DFT results

Crystal & Functional & Shortest nearest-neighbor distance across the interface [Å] \\
\hline
fcc Au(100) on top of sulvanite-type Cu₃VSe₄(100) & r2SCAN+rVV10 & 2.58 \\